Calculated properties

Ta4Cr3Fe (Pmmm) | DFT (r2SCAN) | average Bader charge of Ta: 0.46 e | average Bader charge of Cr: -0.29 e | average Bader charge of Fe: -0.98 e
HgCd4O5 (C2/m) | DFT (r2SCAN) | average Bader charge of Hg: 0.96 e | average Bader charge of Cd: 1.26 e | average Bader charge of O: -1.20 e
Y3BiS6 (P21/m) | DFT (r2SCAN) | average Bader charge of Y: 2.04 e | average Bader charge of Bi: 1.43 e | average Bader charge of S: -1.26 e
LaIrC2 (Amm2) | DFT (r2SCAN) | average Bader charge of La: 1.76 e | average Bader charge of Ir: -0.27 e | average Bader charge of C: -0.75 e